{"compound": "MgLaScCd", "space_group": "F-43m", "system": "+1% uniaxial deformation along [100]", "method": "PBEsol", "density of states within about 0.2 eV of the Fermi level [states/eV per atom]": 1.221, "mean Fermi velocity [10⁵ m/s]": 2.437, "energy relative to the unstrained cell [meV/atom]": 0.395, "uniaxial stress, positive in tension [GPa]": 0.515}
{"compound": "CoPt4Ni", "space_group": "P4/mmm", "method": "HSE06", "density of states within about 0.2 eV of the Fermi level [states/eV per atom]": 0.348, "spin polarisation near the Fermi level [%]": -14.84, "largest spin moment on one atom [μB]": 2.447}
{"compound": "CaZn", "space_group": "Pm-3m", "method": "AM05", "density of states within about 0.2 eV of the Fermi level [states/eV per atom]": 0.672, "mean Fermi velocity [10⁵ m/s]": 6.164, "Drude plasma energy (mean over directions) [eV]": 5.895, "resistivity times mean free path, ρλ (mean over directions) [10⁻¹⁶ Ω m²]": 10.53}
{"compound": "Au2AgZn", "space_group": "P4/mmm", "system": "under an applied pressure of 9 GPa", "method": "BLYP", "remark": "doubtful: it relaxed to a cell whose proportions differ from the given one's by over 8%", "density of states within about 0.2 eV of the Fermi level [states/eV per atom]": 0.271, "mean Fermi velocity [10⁵ m/s]": 11.48}
{"compound": "ordered Hf1.5Zr0.5NS", "space_group": "P3m1", "method": "HISS", "density of states within about 0.2 eV of the Fermi level [states/eV per atom]": 0.337}
{"compound": "MgPt6Sn", "space_group": "P4/mmm", "system": "cell parameters taken from MgPt6Al", "method": "HSE06", "density of states within about 0.2 eV of the Fermi level [states/eV per atom]": 0.486}
{"compound": "SrMg2InSn", "space_group": "I4mm", "system": "sheared by +3.6% between the [110] and [001] axes", "method": "optB88-vdW", "density of states within about 0.2 eV of the Fermi level [states/eV per atom]": 0.267, "energy relative to the unstrained cell [meV/atom]": 3.242, "shear stress [GPa]": 1.008}
{"compound": "La3Zn2Si", "space_group": "Cmmm", "method": "PBEsol", "density of states within about 0.2 eV of the Fermi level [states/eV per atom]": 0.753, "shear modulus (Hill average) [GPa]": 22.85, "Young's modulus (Hill average) [GPa]": 60.46, "Drude plasma energy (mean over directions) [eV]": 3.003, "resistivity times mean free path, ρλ (mean over directions) [10⁻¹⁶ Ω m²]": 20.37, "Poisson's ratio (Hill average)": 0.323}
{"compound": "Sn3Ge5", "space_group": "R3m", "method": "optB86b-vdW", "density of states within about 0.2 eV of the Fermi level [states/eV per atom]": 0.114}
{"compound": "VMo5", "space_group": "Cmmm", "method": "LDA", "density of states within about 0.2 eV of the Fermi level [states/eV per atom]": 0.551}
{"compound": "Fe4TiSi3", "space_group": "P4/mmm", "method": "PBEsol", "density of states within about 0.2 eV of the Fermi level [states/eV per atom]": 0.252, "shear modulus (Hill average) [GPa]": 154.6, "Young's modulus (Hill average) [GPa]": 386.6, "elastic constant C11 [GPa]": 457.9, "elastic constant C12 [GPa]": 164.4, "elastic constant C13 [GPa]": 151.4}
{"compound": "In2B3As2Sb3", "space_group": "R3m", "method": "r2SCAN", "density of states within about 0.2 eV of the Fermi level [states/eV per atom]": 0.172}
{"compound": "BaPtCuGe2", "space_group": "I-4m2", "method": "HSE06", "density of states within about 0.2 eV of the Fermi level [states/eV per atom]": 0.468}
{"compound": "TiMo7", "space_group": "P4/mmm", "system": "(001) plane strained biaxially by -1%", "method": "HISS", "remark": "doubtful: the k-mesh, or the interpolation on it, may be too coarse", "density of states within about 0.2 eV of the Fermi level [states/eV per atom]": 0.380}
{"compound": "Zr2AlC", "space_group": "R-3m", "system": "cell parameters taken from Zr2GaC", "method": "r2SCAN", "density of states within about 0.2 eV of the Fermi level [states/eV per atom]": 0.314, "mean Fermi velocity [10⁵ m/s]": 5.450, "Drude plasma energy (mean over directions) [eV]": 4.089, "Drude plasma energy (in the basal plane) [eV]": 4.696, "Drude plasma energy (along c) [eV]": 2.461, "resistivity times mean free path, ρλ (mean over directions) [10⁻¹⁶ Ω m²]": 17.79}
{"compound": "ScMoV4", "space_group": "F-43m", "system": "cell parameters taken from ScMoCr4", "method": "AM05+SOC", "density of states within about 0.2 eV of the Fermi level [states/eV per atom]": 1.671}
{"compound": "AgTaWMo", "space_group": "Cmm2", "method": "r2SCAN+SOC", "density of states within about 0.2 eV of the Fermi level [states/eV per atom]": 0.727, "mean Fermi velocity [10⁵ m/s]": 4.490}
{"compound": "Ni3Si", "space_group": "Pm-3m", "system": "+2% uniaxial strain along [110], other dimensions held", "method": "r2SCAN", "density of states within about 0.2 eV of the Fermi level [states/eV per atom]": 0.561, "mean Fermi velocity [10⁵ m/s]": 1.561, "energy relative to the unstrained cell [meV/atom]": 5.061, "uniaxial stress, positive in tension [GPa]": 7.546}
{"compound": "YCu4Zn2", "space_group": "I4/mmm", "method": "LDA", "density of states within about 0.2 eV of the Fermi level [states/eV per atom]": 0.469}
{"compound": "CdCuSb2", "space_group": "Amm2", "system": "cell parameters taken from AuCuSb2", "method": "LDA", "density of states within about 0.2 eV of the Fermi level [states/eV per atom]": 0.325, "mean Fermi velocity [10⁵ m/s]": 10.35}
{"compound": "TaWTiC3", "space_group": "R3", "method": "vdW-DF2", "density of states within about 0.2 eV of the Fermi level [states/eV per atom]": 0.967}
{"compound": "MgAgInSi", "space_group": "Cm", "method": "OFR2", "density of states within about 0.2 eV of the Fermi level [states/eV per atom]": 0.292, "mean Fermi velocity [10⁵ m/s]": 6.057}
{"compound": "HfTaAlC", "space_group": "P-6m2", "system": "cell parameters taken from TiTaAlC", "method": "LAK", "density of states within about 0.2 eV of the Fermi level [states/eV per atom]": 0.288}
{"compound": "TaAlAg4", "space_group": "F-43m", "method": "LDA", "density of states within about 0.2 eV of the Fermi level [states/eV per atom]": 1.129}
{"compound": "CaMg2Cu2", "space_group": "I4/mmm", "method": "optB88-vdW", "density of states within about 0.2 eV of the Fermi level [states/eV per atom]": 0.480}
{"compound": "BaMnO2", "space_group": "Cmcm", "method": "PBEsol", "density of states within about 0.2 eV of the Fermi level [states/eV per atom]": 0.282, "spin polarisation near the Fermi level [%]": -36.45, "shear modulus (Hill average) [GPa]": 40.15, "Young's modulus (Hill average) [GPa]": 103.6, "largest spin moment on one atom [μB]": 3.055, "Poisson's ratio (Hill average)": 0.290}
{"compound": "InAu2Sb", "space_group": "Pm", "method": "LDA", "density of states within about 0.2 eV of the Fermi level [states/eV per atom]": 0.408, "mean Fermi velocity [10⁵ m/s]": 9.128}
{"compound": "Zr2CoNi", "space_group": "P21/m", "system": "under an applied pressure of 12 GPa", "method": "HSE06", "density of states within about 0.2 eV of the Fermi level [states/eV per atom]": 0.574}
{"compound": "CdSc2O", "space_group": "R3m", "system": "cell parameters taken from MgSc2O", "method": "HSE06", "density of states within about 0.2 eV of the Fermi level [states/eV per atom]": 0.475, "mean Fermi velocity [10⁵ m/s]": 3.932}
{"compound": "Pb2Si5C", "space_group": "Cmm2", "method": "HSE06", "density of states within about 0.2 eV of the Fermi level [states/eV per atom]": 0.250}
{"compound": "LaAgSb", "space_group": "I41md", "method": "r2SCAN+rVV10+SOC", "density of states within about 0.2 eV of the Fermi level [states/eV per atom]": 0.600}
{"compound": "V2Rh", "space_group": "Fd-3m", "method": "rSCAN", "density of states within about 0.2 eV of the Fermi level [states/eV per atom]": 0.521}